tetragonal ordered Sn₀.₅Ge₀.₅S₂ (P4̄2c) was studied in DFT (PBEsol), where its B0 equals 25 GPa.